Crystal  Symmetry  Case  Method  Remark  Result
ferroelectric Pca2_1 Hf0.5Zr0.5O2(001) film sandwiched between Ti-terminated TiC(111) electrodes under short-circuit conditions  -  8 cation planes thick, ordered alloy, rock-salt TiC strained to fit the film, abrupt single-domain model, polarization counted from cubic fluorite, planes counted from the interface that the polarization points away from  r2SCAN+rVV10  not checked against measurements; the film became distorted at an interface  out-of-plane polar displacement of cations relative to anions in cation layer 2 0.26 Å; out-of-plane polar displacement of cations relative to anions in cation layer 3 0.26 Å; out-of-plane polar displacement of cations relative to anions in cation layer 4 0.27 Å; out-of-plane polar displacement of cations relative to anions in cation layer 5 0.27 Å; out-of-plane polar displacement of cations relative to anions in cation layer 6 0.26 Å; out-of-plane polar displacement of cations relative to anions in cation layer 7 0.18 Å
pristine TiN(100)  -  ordered monolayer of the phosphonic acid C6H7O3P (R-PO(OH)2 → RPO3H* + ½ H2, R = phenyl), 3.74 molecules/nm², 1 per cell  BEEF-vdW on rev-vdW-DF2 geometries  this kind of calculation missed its lab check; such changes were mostly too negative  overlayer-induced change in work function ΔW 0.30 eV
Ga dangling bond back-bonded to three N atoms near the interface of SiO2 on the polar faces of GaN  -  0.7 Å into the GaN from interface 1, the Ga face, (0001), of GaN against SiO2, total charge 0, reaction: Ga-H + HF → Ga-F + H2  r2SCAN+rVV10  one path at one site in one model; the H2 is bound to the site; an end point may not be fully relaxed; more than one step, with one saddle converged; not checked against measurements  ΔE‡ (forward) 0.29 eV
wurtzite AlN with Mg replacing Al at the 180° domain wall on (21-30)  -  IDB* wall with one kink per 2.5 unit cells, moving by kink propagation, q = -1, wall area per defect 82 Å²  r2SCAN on r2SCAN+rVV10 geometries  not checked against measurements; uncorrected for its images' field, which can attract the wall  activation energy of the single wall step that crosses the defect, taken in the easier direction 0.913 eV; barrier to the wall stepping through the defect in the less favorable direction 0.920 eV; E_a for domain-wall motion past the defect (overall, easy direction) 1.127 eV; highest overall energy barrier for domain-wall motion past the defect in the harder direction 1.179 eV
polar o-phase ZrO2 with Ce replacing 6.25% of the cations plane by plane, in adjacent cation planes normal to its b axis  -  Zr30Ce2O64 cell at zero stress, coherent polarization reversal along the Pbcm pathway, O ions moving across the cation planes  HSE06 on r2SCAN+rVV10 geometries  -  calculated E_gap (at the transition state) 4.07 eV
alpha-Al2O3  -  arsenic-for-aluminum substitution (AsAl), defect charge -2, with off-site relaxation of As, no phonon scattering by electrons or holes, mean over crystal directions  PBEsol (partly with r2SCAN force constants) + T-matrix and Boltzmann transport  the same calculation in r2SCAN missed its lab check on dopants that give free carriers; the defect's scattering is probably a little low  defect concentration at which κ_latt(300 K) is 10% below its defect-free value 1.5e+19 cm^-3; defect concentration at which κ_latt(300 K) is 50% below its defect-free value 2.3e+20 cm^-3
HfZrO4  Pc  tungsten–hydrogen complex (W_Hf–H_i), alloy with ordered site occupancies, energetically preferred defect structure taken separately for each charge  hybrid DFT (HSE06)  the supercell may bias an open shell's anisotropy; not checked against measurements  change in defect formation energy at -1.5% volumetric strain under hydrostatic deformation, charge state 0 -41 meV; change in defect formation energy at +1.5% volumetric strain under hydrostatic deformation, charge state 0 44 meV; formation energy at -2% (001) biaxial strain relative to the unstrained crystal, q = 0 -15 meV; formation energy at +2% (001) biaxial strain relative to the unstrained crystal, q = 0 14 meV; ΔE^f (q = 0, σ ∥ [100], ε = -1%) -18 meV; ΔE^f (q = 0, σ ∥ [100], ε = +1%) 15 meV
SiMe3(NMe2) adsorbed on α-cristobalite SiO2(101) with 4.9 F per nm²  -  molecular adsorbate, areal density 0.61 nm⁻²  RPA+rSE@PBEsol//r2SCAN+rVV10  not checked against measurements  energy of adsorption, negative when adsorption is favorable -0.61 eV
amorphous In-Ga-Zn oxide (In:Ga:Zn = 1:1:2)  -  Zn atom (bonded to 4 O; 3.30 Å from the defect) at an O vacancy holding one H (charge -1; as H on metal; the missing O was bonded to 2 In and 2 Zn; nearest metals In at 1.7 Å, Zn at 1.9 Å, Zn at 2.0 Å, Zn at 2.6 Å and Zn at 3.3 Å)  HSE06 on r2SCAN geometries  such values missed their lab check; a learned potential made the glass; it may ionize in a larger cell; metals trap two of the electrons, and in HSE06 such forms are almost never as stable as charge +1; includes a lasting rearrangement of the glass  zinc-67 quadrupolar coupling C_Q -9.3 MHz
Mo substituted at the W position in non-crystalline WN  -  site-averaged  PBEsol on r2SCAN geometries  not checked against measurements; a learned potential made the glass  substitutional formation energy referenced to bulk Mo and bulk W -0.34 eV
reaction Al(CH3CH(CH2)CH3)2(dmap)* → Al(CH3CH(CH2)CH3)2* + dmap* on Al-terminated θ-CuAl2(001)  -  dmap: 1-dimethylamino-2-propoxide  r2SCAN+rVV10//rev-vdW-DF2  this method puts whole depositions too far uphill  reaction energy for separately adsorbed reactants and products -0.11 eV
(111)-oriented silicon with hydrogen surface termination outside the reaction site  -  band of the Si-P stretch of PH2 bonded to Si (mixed with the motion of the slab's own bonds; one mode per cell) at the reacting site after the step PH3(g) → PH2* + H* (at two neighbouring top atoms (bare Si and bare Si)), simulation cell of 1.2 nm²  rev-vdW-DF2  not checked against measurements; the product may have lower forms  absolute IR intensity A per cell (E-field perpendicular to the surface) 1.6 km/mol